When lithium thiocyanate (LiSCN) in Amm2 is calculated with r²SCAN+rVV10, the crystal density is 1.21 g cm⁻³ and the cohesive energy E_c is 4.55 eV per atom.

We ran r²SCAN on Al3NiLi2 in P-3m1 and found that its crystal density is 3.27 g cm⁻³, its energy relative to the most stable decomposition products is 80 meV/atom, its cohesive energy E_c is 3.40 eV per atom and its density of states at the Fermi level is 0.19 per eV per atom.

When elpasolite Cs2NaScBr6 in Fm-3m is calculated with r²SCAN+rVV10, the crystal density is 4.08 g cm⁻³, the energy relative to the most stable decomposition products is -12 meV/atom and the cohesive energy E_c is 3.61 eV per atom.

When In5Ti2 in Cmmm is calculated with r²SCAN, the crystal density is 7.17 g cm⁻³, the cohesive energy E_c is 3.22 eV per atom and the density of states at the Fermi level is 0.343 per eV per atom.

When TlBS2 in R-3c is calculated with r²SCAN+rVV10, the crystal density is 4.84 g cm⁻³, the energy relative to the most stable decomposition products is 25 meV/atom and the cohesive energy E_c is 4.23 eV per atom.

We ran r²SCAN on CoVB3 in Cmcm and found that its crystal density is 5.65 g cm⁻³, its energy relative to the most stable decomposition products is 341 meV/atom, its cohesive energy E_c is 5.83 eV per atom and its density of states at the Fermi level is 0.42 per eV per atom.

When VCu2LiO4 in I-42m is calculated with r²SCAN, the crystal density is 4.66 g cm⁻³, the energy relative to the most stable decomposition products is 27 meV/atom and the cohesive energy E_c is 4.93 eV per atom.

When Li2MgB2 in P-6m2 is calculated with r²SCAN, the crystal density is 1.46 g cm⁻³, the energy relative to the most stable decomposition products is 50 meV/atom, the cohesive energy E_c is 3.58 eV per atom and the density of states at the Fermi level is 0.21 per eV per atom.

We ran r²SCAN+rVV10 on Al3LuC3 in P63/mmc and found that its crystal density is 5.75 g cm⁻³, its energy relative to the most stable decomposition products is -151 meV/atom and its cohesive energy E_c is 6.05 eV per atom.

We ran r²SCAN on chromium sulfide bromide (CrSBr) in Pmmn and found that its crystal density is 3.86 g cm⁻³, its energy relative to the most stable decomposition products is -13 meV/atom and its cohesive energy E_c is 3.67 eV per atom. In experiments on CrSBr (Pmmn), the density is 4.148 g/cm³ (single crystal, 100 K, X-ray density, single-crystal X-ray diffraction).

We ran r²SCAN on cubic Laves phase ytterbium dialuminide and found that its crystal density is 6.29 g cm⁻³, its energy relative to the most stable decomposition products is -58 meV/atom, its cohesive energy E_c is 3.56 eV per atom and its density of states at the Fermi level is 0.82 per eV per atom. When YbAl2 (Fd-3m) is measured, the density is 6.168 g/cm³ (X-ray density).

When AgLaSiS4 in Ama2 is calculated with r²SCAN+rVV10, the crystal density is 4.30 g cm⁻³, the energy relative to the most stable decomposition products is -2 meV/atom and the cohesive energy E_c is 4.82 eV per atom.

We ran r²SCAN on WAlLiO5 in Cc and found that its crystal density is 5.31 g cm⁻³ and its cohesive energy E_c is 6.03 eV per atom.

We ran PBEsol on PbAs in Fm-3m and found that its crystal density is 9.14 g cm⁻³ and its density of states at the Fermi level is 0.43 per eV per atom.

We ran r²SCAN on Al2NiY in Cmcm and found that its crystal density is 4.72 g cm⁻³, its energy relative to the most stable decomposition products is -39 meV/atom, its cohesive energy E_c is 4.67 eV per atom and its density of states at the Fermi level is 0.38 per eV per atom.

We ran r²SCAN on ScTi2N3 in P-3m1 and found that its crystal density is 5.05 g cm⁻³, its energy relative to the most stable decomposition products is 0 meV/atom, its cohesive energy E_c is 6.65 eV per atom and its density of states at the Fermi level is 0.32 per eV per atom.